## cubic rocksalt (B1) GaN with 8.33% dysprosium substitution on the cation sublattice, relaxed lattice parameters and positions (zero stress), one Ga44Dy4N48 SQS, no configurational averaging
r2SCAN+rVV10 results
effective number of nearest neighbors of Ga: 5.8
d_mean(Ga), bond length: 2.116 Å
effective number of nearest neighbors of Dy: 6.0
d_mean(Dy), bond length: 2.302 Å
effective number of nearest neighbors of N: 5.7
d_mean(N), bond length: 2.126 Å

## layered hexagonal phase of Ga0.75Sc0.25N with an indium cation fraction of 12.5%, constrained to stay flat, relaxed lattice parameters and positions (zero stress), one Ga30Sc12In6N48 SQS, no configurational averaging
r2SCAN+rVV10 results
effective number of nearest neighbors of Ga: 3.8
d_mean(Ga), bond length: 1.984 Å
effective number of nearest neighbors of In: 4.6
d_mean(In), bond length: 2.177 Å
effective number of nearest neighbors of Sc: 4.6
d_mean(Sc), bond length: 2.128 Å

## layered hexagonal (held flat) GaN with Y on 8.33% of the cation sites, clamped to the wurtzite phase's (0001) plane at +1% biaxial strain, one quasi-random Ga44Y4N48 cell
r2SCAN+rVV10 results
effective number of nearest neighbors of Ga: 3.1
d_mean(Ga), bond length: 1.874 Å
effective number of nearest neighbors of Y: 4.3
d_mean(Y), bond length: 2.189 Å
effective number of nearest neighbors of N: 3.0
d_mean(N), bond length: 1.880 Å

## layered hexagonal (held flat) GaN with compensating vacancies on 2.08% of the cation sites and compensating vacancies on 2.08% of the N sites, unstrained Ga47N47 supercell
r2SCAN+rVV10 results
effective number of nearest neighbors of Ga: 3.6
d_mean(Ga), bond length: 1.940 Å
effective number of nearest neighbors of N: 3.6
d_mean(N), bond length: 1.941 Å

## wurtzite GaN with Mg on 33.3% of the cation sites and Ta on 16.7% of the cation sites, stress-free, one quasi-random Ga24Mg16Ta8N48 cell
r2SCAN+rVV10 results
effective number of nearest neighbors of Ga: 3.8
d_mean(Ga), bond length: 1.951 Å
effective number of nearest neighbors of Ta: 3.9
d_mean(Ta), bond length: 1.948 Å
effective number of nearest neighbors of Mg: 3.9
d_mean(Mg), bond length: 2.054 Å

## layered hexagonal (held flat) GaN with Sc on 33.3% of the cation sites, clamped to the wurtzite phase's (0001) plane at +1% biaxial strain, one quasi-random Ga32Sc16N48 cell
r2SCAN+rVV10 results
effective number of nearest neighbors of Ga: 3.3
d_mean(Ga), bond length: 1.896 Å
effective number of nearest neighbors of Sc: 4.2
d_mean(Sc), bond length: 2.067 Å
effective number of nearest neighbors of N: 3.4
d_mean(N), bond length: 1.942 Å

## layered hexagonal (held flat) GaN with Mg on 8.33% of the cation sites and Nb on 4.17% of the cation sites, stress-free, one quasi-random Ga42Mg4Nb2N48 cell
r2SCAN+rVV10 results
effective number of nearest neighbors of Ga: 3.6
d_mean(Ga), bond length: 1.948 Å
effective number of nearest neighbors of Mg: 4.2
d_mean(Mg), bond length: 2.082 Å
effective number of nearest neighbors of Nb: 4.0
d_mean(Nb), bond length: 1.973 Å

## Mg/Ti co-substituted wurtzite GaN with cation-site fractions of 25% Mg and 25% Ti, relaxed lattice parameters and positions (zero stress), one Ga24Mg12Ti12N48 SQS, no configurational averaging
r2SCAN+rVV10 results
effective number of nearest neighbors of Ga: 3.9
d_mean(Ga), bond length: 1.950 Å
effective number of nearest neighbors of Mg: 3.9
d_mean(Mg), bond length: 2.064 Å
effective number of nearest neighbors of Ti: 3.9
d_mean(Ti), bond length: 1.918 Å

## rs-GaN with 8.33 cation% Mg and 8.33 cation% Ti, relaxed lattice parameters and positions (zero stress), one Ga40Mg4Ti4N48 SQS, no configurational averaging
r2SCAN+rVV10 results
effective number of nearest neighbors of Ga: 6.0
d_mean(Ga), bond length: 2.106 Å
effective number of nearest neighbors of Ti: 5.8
d_mean(Ti), bond length: 2.077 Å
effective number of nearest neighbors of Mg: 6.0
d_mean(Mg), bond length: 2.177 Å

## zinc and zirconium co-doped GaN, hexagonal BN-like polymorph with planarity enforced, 16.7% and 16.7% of cation sites respectively, relaxed lattice parameters and positions (zero stress), one Ga32Zn8Zr8N48 SQS, no configurational averaging
r2SCAN+rVV10 results
effective number of nearest neighbors of Ga: 3.6
d_mean(Ga), bond length: 1.961 Å
effective number of nearest neighbors of Zn: 3.6
d_mean(Zn), bond length: 2.035 Å
effective number of nearest neighbors of Zr: 4.4
d_mean(Zr), bond length: 2.100 Å

## zb-GaN:Y with Y on 4.17% of cation sites, relaxed lattice parameters and positions (zero stress), one Ga46Y2N48 SQS, no configurational averaging
r2SCAN+rVV10 results
effective number of nearest neighbors of Ga: 4.0
d_mean(Ga), bond length: 1.949 Å
effective number of nearest neighbors of Y: 4.0
d_mean(Y), bond length: 2.186 Å
effective number of nearest neighbors of N: 3.9
d_mean(N), bond length: 1.953 Å

## Sr/Zr co-substituted wurtzite GaN with cation-site fractions of 4.17% Sr and 4.17% Zr, relaxed lattice parameters and positions (zero stress), one Ga44Sr2Zr2N48 SQS, no configurational averaging
r2SCAN+rVV10 results
effective number of nearest neighbors of Ga: 4.0
d_mean(Ga), bond length: 1.952 Å
effective number of nearest neighbors of Sr: 4.0
d_mean(Sr), bond length: 2.369 Å
effective number of nearest neighbors of Zr: 4.0
d_mean(Zr), bond length: 2.063 Å

## rs-GaN with 8.33 cation% Mg and 8.33 cation% Hf, relaxed lattice parameters and positions (zero stress), one Ga40Mg4Hf4N48 SQS, no configurational averaging
r2SCAN+rVV10 results
effective number of nearest neighbors of Ga: 5.9
d_mean(Ga), bond length: 2.114 Å
effective number of nearest neighbors of Hf: 5.9
d_mean(Hf), bond length: 2.166 Å
effective number of nearest neighbors of Mg: 5.9
d_mean(Mg), bond length: 2.188 Å

## Ga-substituted Pbca Hf0.5Zr0.5O2 (antipolar orthorhombic), Ga/(all cations) = 6.25%, compensating O vacancy site fraction = 1.56%, lattice-matched to the polar phase's (001) plane under -1% biaxial strain, own minimum-energy orientation, cation disorder from a single Hf15Zr15Ga2O63 SQS
r2SCAN+rVV10 results
effective number of nearest neighbors of Ga: 5.0
d_mean(Ga), bond length: 1.976 Å
effective number of nearest neighbors of Hf: 6.8
d_mean(Hf), bond length: 2.127 Å
effective number of nearest neighbors of Zr: 6.7
d_mean(Zr), bond length: 2.137 Å

## zinc and silicon co-doped GaN, hexagonal BN-like polymorph with planarity enforced, 25% and 25% of cation sites respectively, relaxed lattice parameters and positions (zero stress), one Ga24Zn12Si12N48 SQS, no configurational averaging
r2SCAN+rVV10 results
effective number of nearest neighbors of Ga: 3.6
d_mean(Ga), bond length: 1.933 Å
effective number of nearest neighbors of Zn: 3.7
d_mean(Zn), bond length: 2.016 Å
effective number of nearest neighbors of Si: 3.7
d_mean(Si), bond length: 1.780 Å

## zinc blende GaN with Ca on 16.7% of the cation sites and Ti on 16.7% of the cation sites, stress-free, one quasi-random Ga32Ca8Ti8N48 cell
r2SCAN+rVV10 results
effective number of nearest neighbors of Ga: 3.9
d_mean(Ga), bond length: 1.959 Å
effective number of nearest neighbors of Ti: 3.9
d_mean(Ti), bond length: 1.928 Å
effective number of nearest neighbors of Ca: 4.0
d_mean(Ca), bond length: 2.263 Å